Calculated properties

## Sc4BiTeSeS [P2/m]
optB88-vdW results
N(E) within ~0.2 eV of EF: 0.539 states/eV per atom